Simulation summary

compound, symmetry, system, theory, remark, result
monoclinic digallium triselenide, -, interstitial nitrogen atom, r2SCAN, -, N–host binding energy for a single guest atom -2.61 eV; effective volume of one added nitrogen atom 15.6 Å³; N-induced change in net cell magnetic moment (one atom added) 1 Bohr magnetons
HfZr5N3, Cmmm, (010) surface, "BEEF-vdW, on RPBE's structures", -, CO adsorption energy (BEEF-vdW) -2.27 eV
pyrochlore terbium titanate (211), -, -, r2SCAN+rVV10, 4f levels left out, IE (semilocal DFT) 6.81 eV; semilocal electron affinity χ = E_vac − E_C 3.51 eV
Cs2Mo3As3, "P-6m2, hexagonal", -, r2SCAN, -, average volume per atom 28.4 Å3/atom
W3Re, Pm-3n, (321) surface, r2SCAN, -, surface energy per unit area 3.70 J/m2
La5Ta2O12, C2/m, (001) surface, r2SCAN, may be polar, surface energy per unit area 0.93 J/m2
Sr3Ga2O6, "C2/m, monoclinic", -, HSE06, -, "smallest vertical energy difference, up to 5 eV, between the electron band and the next band near the conduction band edge in HSE06 2.51 eV"
ZnAl2Te4, I-4, -, r2SCAN+rVV10, -, average volume per atom 30.4 Å3/atom
Ti6CN3, "P21/m, monoclinic", -, r2SCAN, -, incompressibility 214 GPa
sodium cyanate, "R3m, rhombohedral", -, HSE06, -, computed E_g 5.98 eV
CsMg2P3O10, "Pbcn, orthorhombic", -, r2SCAN, -, enthalpy of formation -2.68 eV/atom
PbZrO4, I41/a, -, HSE06, -, K_HSE06 176 GPa; modulus of rigidity from HSE06 47 GPa; HSE06 Young's modulus 128 GPa
SrCa7V8O16 (12-1), "C2, monoclinic", -, r2SCAN, may be polar, surface energy per unit area 0.98 J/m2
Nb4Fe4Si7, "I4/mmm, tetragonal", -, r2SCAN, -, mean formation energy of a set of vacancies 1.48 eV
SmNi2Sn2, P21/m, "(012) surface, no spin", r2SCAN, -, work function Φ 4.16 eV
zinc blende magnesium telluride (110), -, -, "HSE06, as a correction to r2SCAN", -, ionization energy I from DFT-HSE06 6.36 eV; HSE06 electron affinity 3.09 eV
CsGaP (20-1), "C2/m, monoclinic", -, r2SCAN+rVV10, -, surface energy per unit area 0.26 J/m2
MnNiBi, F-43m, -, r2SCAN, -, incompressibility 93 GPa
K2BaOsO6, "P21/c, monoclinic", nonmagnetic calculation, r2SCAN, -, enthalpy of formation -1.78 eV/atom
Sr4Ca3Co4Ge(PO4)8, "P1, triclinic", -, r2SCAN+U, -, rigidity modulus 37 GPa; Young modulus 96 GPa
Sr4CdO5, "I4/m, tetragonal", -, r2SCAN, -, incompressibility 100 GPa
Zr8N7, "C2/m, monoclinic", -, r2SCAN+rVV10, -, enthalpy of formation -1.91 eV/atom
alpha-lead monoxide, -, "neutral oxygen vacancy defect, at the O-rich extreme", r2SCAN+rVV10, -, formation energy E_f 3.82 eV
Sr2P2S6, "P21/c, monoclinic", -, r2SCAN, -, volumetric mass density 2.94 g/cm3; energy relative to competing phases -63 meV per atom; cohesive energy 4.13 eV/atom